We ran r²SCAN+rVV10 shifted to the HSE06 gap on C10H24Cl3CuN [P-1] and found that its index of refraction at 589 nm along a principal axis tilted 20° from a is 1.60, its RI at 589 nm (37° from the c axis) is 1.69 and its principal refractive index at 589 nm (50° from b) is 1.74. When K2ZrBr4Cl2 [C2/m] is calculated with r²SCAN+rVV10 shifted to the HSE06 gap, the index of refraction at 589 nm along a principal axis tilted 26° from a is 1.89, the RI at 589 nm (12° from the c axis) is 1.95 and the real part of the refractive index for E ∥ b at 589 nm is 1.96. We ran r²SCAN shifted to the HSE06 gap on K2AmP4O12 [I-4] and found that its n⊥c (λ = 589 nm) is 1.64 and its refractive index at 589 nm for light polarized along c is 1.66. We ran r²SCAN shifted to the HSE06 gap on Ca5As3H [P63/mcm] and found that its n⊥c (λ = 589 nm) is 3.47 and its refractive index at 589 nm for light polarized along c is 3.29. When MgHgCl4 [C2/m] is calculated with r²SCAN+rVV10 shifted to the HSE06 gap, the index of refraction at 589 nm along a principal axis tilted 41° from a is 1.88, the real part of the refractive index for E ∥ b at 589 nm is 1.94 and the RI at 589 nm (11° from the c axis) is 1.96. We ran r²SCAN shifted to the HSE06 gap on RbBeInF6 [P21/m] and found that its index of refraction at 589 nm along a principal axis tilted 53° from a is 1.48, its RI at 589 nm (29° from the c axis) is 1.48 and its real part of the refractive index for E ∥ b at 589 nm is 1.49. We ran r²SCAN shifted to the HSE06 gap on WSb2O6 [P-1] and found that its principal refractive index at 589 nm (43° from b) is 2.31, its index of refraction at 589 nm along a principal axis tilted 39° from a is 2.39 and its RI at 589 nm (45° from the c axis) is 2.55. We ran r²SCAN+U+rVV10 shifted to the HSE06 gap on KCaVBr6 [C2/c] and found that its RI at 589 nm (close to the ab-plane normal) is 1.83, its real part of the refractive index for E ∥ b at 589 nm is 1.85 and its index of refraction at 589 nm along a principal axis tilted 4° from a is 1.85. We ran r²SCAN shifted to the HSE06 gap on K2Be3SiAs4 [C222] and found that its refractive index na at 589 nm is 3.01, its real part of the refractive index for E ∥ b at 589 nm is 2.76 and its refractive index at 589 nm for light polarized along c is 3.01. When PaGeSe3 [Pmc21] is calculated with r²SCAN+rVV10 shifted to the HSE06 gap, the refractive index na at 589 nm is 3.24, the real part of the refractive index for E ∥ b at 589 nm is 3.34 and the refractive index at 589 nm for light polarized along c is 3.09. We ran r²SCAN+U+rVV10 shifted to the HSE06 gap on TlCaMnCl6 [P-3] and found that its n⊥c (λ = 589 nm) is 1.58 and its refractive index at 589 nm for light polarized along c is 1.32. We ran r²SCAN shifted to the HSE06 gap on K4BaV6O18 [R3c] and found that its n⊥c (λ = 589 nm) is 1.90 and its refractive index at 589 nm for light polarized along c is 1.88. We ran r²SCAN shifted to the HSE06 gap on SrSiN2 [I-42d] and found that its n⊥c (λ = 589 nm) is 2.18 and its refractive index at 589 nm for light polarized along c is 2.12. We ran r²SCAN shifted to the HSE06 gap on Na2Li3CuO4 [C2/m] and found that its RI at 589 nm (28° from the c axis) is 1.68, its real part of the refractive index for E ∥ b at 589 nm is 2.12 and its index of refraction at 589 nm along a principal axis tilted 48° from a is 2.19. When Rb4U3O8(AsO4)2 [P21/m] is calculated with r²SCAN shifted to the HSE06 gap, the real part of the refractive index for E ∥ b at 589 nm is 1.81, the refractive index at 589 nm for light polarized along c is 1.84 and the refractive index na at 589 nm is 1.85. When LiCrHfS4 [Imma] is calculated with r²SCAN shifted to the HSE06 gap, the refractive index na at 589 nm is 2.95, the real part of the refractive index for E ∥ b at 589 nm is 3.11 and the refractive index at 589 nm for light polarized along c is 2.95.